First-principles data

We ran OFR2 on trigonal PtScY (No. 157) and found that its density of states within about 0.4 eV of the Fermi level is 0.983 states/eV per atom.
We ran DFT (r2SCAN) on CuIrIn4 (P4/mmm) and found that its density is 9.369 g/cm³, its mean distance to the nearest neighbour is 2.740 Å, its mean distance from Ir to its 8 nearest neighbours is 2.740 Å and its mean distance from Cu to its 8 nearest neighbours is 2.740 Å.
When tetragonal AuIrTi4 (No. 123) is calculated with DFT (r2SCAN), the formation energy is -0.58 eV per atom.
When a neutral Si-on-Ni antisite in LaNiSiN (P4/nmm) (32-atom cell, from the pure elements) is calculated with r2SCAN+rVV10, the formation energy is 0.45 eV.
We ran HSE06+D3 on monoclinic Ge2Ga2Bi2SeS (No. 6) and found that its volume is 28.1 Å³ per atom.
We ran HSEsol on orthorhombic BiRhCa (1 0 0) (No. 62) (10.9 Å thin film) and found that its computed band gap is 0.00 eV.
When a sheet of Mg2VI6 (C2/m) (1 layer) is calculated with r2SCAN+rVV10, the electron effective mass is 1.53 electron masses.
When hexagonal Al3RuNb2 (No. 194) is calculated with DFT-PBEsol, the elastic constant C44 is 107.8 GPa, the highest zone-centre vibration of the computed cell is 525.3 cm⁻¹, the Poisson's ratio (Hill average) is 0.274, the longitudinal speed of sound in a polycrystal is 6.751 km/s, the transverse speed of sound in a polycrystal is 3.769 km/s and the elastic Debye temperature is 503.8 K.
We ran DFT (r2SCAN) on tetragonal ZnAgMn (1 0 0) (No. 129) (6.9 Å thin film) (remark: doubtful) and found that its work function is 3.97 eV.
We ran DFT-PBEsol on monoclinic In5YO9 (No. 8) and found that its electron effective mass is 0.20 electron masses.
We ran DFT-PBEsol on Bi(Sb) (site 1 of 2) in monoclinic Ti11Sb5 (No. 5) (substitution level 1/10) and found that its substitution energy is 1.18 eV.
We ran DFT-PBEsol on Re substituting for Co in Co (Fm-3m) (1 in 27) and found that its density of states within about 0.4 eV of the Fermi level is 1.235 states/eV per atom, its spin polarisation near the Fermi level is -48.52 %, its net spin moment of the cell is 38.16 μB and its largest spin moment on one atom is 1.690 μB.
When V(Au)[0] (site 1 of 2) in tetragonal Au5PdCa8 (No. 82) (28-atom simulation cell, with respect to the elemental phases) is calculated with DFT (r2SCAN), the formation energy is 1.68 eV.
We ran DFT (r2SCAN) on Pb(Li) in zinc-blende LiCl (substitution level 1/27) and found that its substitution energy is 4.90 eV.
We ran DFT-PBEsol on P(O) (next to 3 Mg and 1 Ti) in inverse spinel TiMg2O4 (No. 74) (substitution level 1/16) (remark: doubtful) and found that its net spin moment of the cell is 0.333 μB and its largest spin moment on one atom is 0.116 μB.
When V(Pd)[0] (site 4 of 5) in tetragonal GaPd12Mg3 (No. 123) (simulation box of 32 atoms) is calculated with r2SCAN+rVV10, the density of states within about 0.4 eV of the Fermi level is 0.741 states/eV per atom.